## Ba3SrPa2O9 (C2, #5)
r2SCAN meta-GGA results
electric field gradient Vzz at Sr: -3.84 ×10²¹ V/m²
Sr-site field-gradient asymmetry parameter: 0.78
magnitude of CQ(Sr): 28.3 MHz
position of the highest-frequency peak in the strontium NQR spectrum: 4.48 MHz
electric field gradient Vzz at Pa: 13.7 ×10²¹ V/m²
Pa-site field-gradient asymmetry parameter: 0.85

## ScMnRhSi2 (I-4m2, #119)
r2SCAN meta-GGA results
electric field gradient Vzz at Sc: -0.68 ×10²¹ V/m²
Sc-site field-gradient asymmetry parameter: 0.51
magnitude of CQ(Sc): 3.59 MHz
position of the highest-frequency peak in the scandium NQR spectrum: 0.749 MHz
electric field gradient Vzz at Mn: 1.64 ×10²¹ V/m²
Mn-site field-gradient asymmetry parameter: 0.67

## Ca3OSe2 (C2/c, #15)
r2SCAN meta-GGA results
electric field gradient Vzz at O: -0.67 ×10²¹ V/m²
O-site field-gradient asymmetry parameter: 0.57
magnitude of CQ(O): 0.414 MHz
position of the highest-frequency peak in the oxygen NQR spectrum: 0.118 MHz

## Cs2Se4S (P-1)
r2SCAN+rVV10 results
electric field gradient Vzz at S: -22.9 ×10²¹ V/m²
S-site field-gradient asymmetry parameter: 0.64
magnitude of CQ(S): 38.4 MHz
position of the highest-frequency peak in the sulfur NQR spectrum: 20.5 MHz